First-principles data

BaSrCaAg3O6 [Cm] by r2SCAN-L (remark: doubtful: the cell and its end members may not have kept one structure) => mixing energy relative to BaSr2Ag3O6 and BaCa2Ag3O6 in the C2/m structure 0.999 meV per atom